Simulation summary

P6/mmm YCo5(0001) on I-42d SiO2(101) by r2SCAN+rVV10 => potential step due to the interface dipole -0.58 eV